Computed values

Calculations on the reaction of Al(CH3CH(CH2)CH3)3I* with TiI3* to form Al(CH3CH(CH2)CH3)2I* and Ti(CH3CH(CH2)CH3)I3* on aluminum-terminated Al3Ti(110) with harmonic transition-state theory on RPBE//rev-vdW-DF2 (remark: only an estimate, as no saddle converged) yield a log10 k_fwd (s⁻¹ per site, unit coverages) at 200 °C of -6.3, a log10 k_fwd (s⁻¹ per site, unit coverages) at 300 °C of -3.2, a log10 k_fwd (s⁻¹ per site, unit coverages) at 400 °C of -1.1 and a log10 k_b (s⁻¹ per site, unit coverages) at 300 °C of 0.2.
With harmonic transition-state theory on r2SCAN+rVV10//rev-vdW-DF2, we obtain for CH3C(CH)CH3* → CH3C(C)CH3* + H* on Ru(0001) (remark: the same calculation in rev-vdW-DF2 missed its lab check on barriers) a log10 k_fwd (s⁻¹) at 200 °C of 12.7, a log10 k_fwd (s⁻¹) at 300 °C of 12.8, a log10 k_fwd (s⁻¹) at 400 °C of 12.9 and a log10 k_b (s⁻¹ per site, unit coverages) at 300 °C of 7.2.
With harmonic transition-state theory on r2SCAN+rVV10//rev-vdW-DF2, we obtain for the reaction Mo((CH3)3CN)(N(CH3)2)2* → Mo(N(CH3)2)2* + (CH3)3CN* on Mo(110) (remark: the same calculation in rev-vdW-DF2 missed its lab check on barriers; the saddle has no imaginary mode on a rigid slab) a log10 k_fwd (s⁻¹) at 200 °C of 5.5, a log10 k_fwd (s⁻¹) at 300 °C of 6.7, a log10 k_fwd (s⁻¹) at 400 °C of 7.6 and a log10 k_b (s⁻¹ per site, unit coverages) at 300 °C of -3.2.
With harmonic transition-state theory on optB88-vdW//rev-vdW-DF2, we obtain for the bond-breaking step that turns adsorbed CH2CCH into adsorbed CHCCH plus hydrogen adatom on Co/Si-terminated CoSi2(110) (remark: the same calculation in rev-vdW-DF2 missed its lab check on barriers) a log10 k_fwd (s⁻¹) at 200 °C of 2.4, a log10 k_fwd (s⁻¹) at 300 °C of 4.3, a log10 k_fwd (s⁻¹) at 400 °C of 5.7 and a log10 k_b (s⁻¹ per site, unit coverages) at 300 °C of 8.9.